Computed values

According to PBEsol+DMFT at 600 K, cobalt metaborate (CoB2O4) (#82) (kelvin: 600) has a relative DMFT spectral weight of the magnetic ions at the poorer gap edge (taken as 0 for no gap or a gap set by a wide band) of 81 % and a mean long-time local moment on cobalt in dynamical mean-field theory of 2.9 μB.